Simulation summary

DFT (r2SCAN) predicts that Mg<sub>2</sub>Cu in Fddd, orthorhombic has a magnetic moment per atom of 0.00 Bohr magnetons per atom.
r2SCAN+rVV10 predicts that the (31-2) surface of La4LuON4 in C2/m has a γ<sub>surf</sub> of 1.02 J/m².
r2SCAN+U+rVV10 gives a (001)-oriented AgNi<sub>2</sub>CoO<sub>6</sub> surface in C2/m, monoclinic (no spin) a γ<sub>surf</sub> of 0.74 J/m².
r2SCAN+rVV10 gives a (100)-oriented InAlP<sub>2</sub> surface in Pna2<sub>1</sub>, orthorhombic a γ<sub>surf</sub> of 0.90 J/m².
DFT (r2SCAN) gives Ca5La5Ge6 in Amm2 an average volume per atom of 29.2 A^3/atom.
HSE06+D3 predicts that Sr19In2Sn19O40 in C2 has a ΔH<sub>f</sub> of -2.00 eV per atom.
DD-r2SCANH with spin-orbit coupling predicts that Zn<sub>4</sub>Ta<sub>2</sub>O<sub>9</sub> in P-3c1, trigonal has a bandgap difference (lowest direct − fundamental, DD-r2SCANH) of 0.07 eV.
hybrid DFT (HSE06) gives Ba<sub>3</sub>CaS<sub>4</sub> in Cmmm, orthorhombic a computed energy gap of 3.03 eV.
r2SCAN+rVV10 predicts that BeTe in Pnnm has a density ρ of 4.81 g/cm^3 and an E<sub>coh</sub> of 3.57 eV per atom. Experiment gives BeTe (F-43m) a density of 5.09 g/cm³ and a cohesive energy of 661 kJ/mol, or 3.43 eV per atom (heats of formation).
r2SCAN+rVV10 predicts that a (061)-oriented Cs<sub>2</sub>AgH<sub>2</sub>I<sub>2</sub>F<sub>3</sub> surface in C2, monoclinic (remark: perhaps lowered by a distortion) has a γ<sub>surf</sub> of 0.24 J/m².
hybrid DFT (HSE06) gives RbGa<sub>3</sub>O<sub>5</sub> in Pna2<sub>1</sub>, orthorhombic a computed smallest direct band-gap energy E<sub>g</sub>,dir of 4.00 eV and a computed fundamental gap including spin–orbit effects of 3.97 eV.
a fit to the RPA's screening (on r2SCAN's bands) predicts that Sm<sub>2</sub>MgSiO<sub>6</sub> in P2<sub>1</sub>/c, monoclinic has a screening parameter of 1.47 Å⁻¹.
r2SCAN+rVV10 predicts that GdAg14Cd6InSn6Te14Se14 in C2 has a computed energy gap of 0.19 eV.
DFT (r2SCAN) gives Sc2Hf2C3Cl2 in P-3m1 an average volume per atom of 15.7 A^3/atom.
DFT (r2SCAN) predicts that GaSi2C4P in I-42m has an average volume per atom of 10.5 A^3/atom.
r2SCAN+rVV10 gives Cs2Sb2As4Te in P-1 an average volume per atom of 39.0 A^3/atom.
DFT (r2SCAN) gives fcc zirconium (no spin) a computed energy gap of 0.00 eV. As measured, Zr (phase not stated) has a band gap of 0 eV (a metal, no gap).
HSEsol predicts that TlBaHfTaO<sub>6</sub> in F-43m, cubic has a magnetic moment per atom of 0.00 Bohr magnetons per atom.
r2SCAN+rVV10 predicts that K<sub>2</sub>YBiTe<sub>4</sub> in P2/m, monoclinic has a computed smallest direct band-gap energy E<sub>g</sub>,dir of 2.00 eV.
r2SCAN+U predicts that La<sub>3</sub>Bi<sub>5</sub>O<sub>12</sub> in P-1, triclinic has a density ρ of 7.68 g/cm^3 and a signed distance to the hull of all other phases (positive above) of 29 meV per atom.
DFT (r2SCAN) gives a (100)-oriented delta-dinickel silicide surface (no spin) a WF of 4.83 eV. In the lab, Ni2Si (Pnma) shows a work function of 4.94 eV.
DFT (r2SCAN) gives Mg<sub>5</sub>Ta<sub>4</sub>O<sub>15</sub> in P3, trigonal a magnetic moment per atom of 0.00 Bohr magnetons per atom.
r2SCAN+rVV10 gives RbY21Ni14Si14Cl14 in P-3 a ⟨γ⟩_Wulff of 0.25 J/m², an area fraction of the dominant facet family in the Wulff shape of 86 %, a flatness of the crystal's equilibrium form of 10.90, an elongation of the equilibrium crystal shape of 1 and a sphericity of the equilibrium crystal shape of 0.42.
DFT (r2SCAN) gives In2W2O7 in P21/c a magnetic moment per atom of 0.00 Bohr magnetons per atom.
DFT (r2SCAN) gives a (210)-oriented NiGe<sub>2</sub>O<sub>6</sub> surface in P4<sub>2</sub>/mnm, tetragonal (no spin) a γ<sub>surf</sub> of 1.32 J/m².
DFT (r2SCAN) predicts that OsSi<sub>2</sub>P<sub>4</sub> in P1, triclinic has a ΔH<sub>f</sub> of -0.41 eV per atom.
DFT (r2SCAN) predicts that a (011)-oriented KAl<sub>3</sub>O<sub>5</sub> surface in P2<sub>1</sub>2<sub>1</sub>2<sub>1</sub>, orthorhombic has a γ<sub>surf</sub> of 1.14 J/m².
r2SCAN+rVV10 predicts that TlMoS2 in P63/mmc has an average volume per atom of 20.1 A^3/atom.
DFT-PBEsol gives TiSiS in P4/nmm a computed energy gap of 0.00 eV.
DFT-PBEsol predicts that YRu<sub>5</sub>Al<sub>7</sub> in Imm2, orthorhombic has a density ρ of 6.49 g/cm^3, a signed distance to the hull of all other phases (positive above) of 173 meV per atom and a DOS(E<sub>F</sub>) of 0.80 per eV per atom.
DFT (r2SCAN) predicts that HgBeF<sub>4</sub> in Ama2, orthorhombic has a self-trapping energy E<sub>ST</sub> of a hole of 1.16 eV and a depth of the hole polaron level of 2.83 eV.
DFT (r2SCAN) predicts that titanium(IV) oxide (TiO<sub>2</sub>) in Pmmm, orthorhombic has a magnetic moment per atom of 0.00 Bohr magnetons per atom.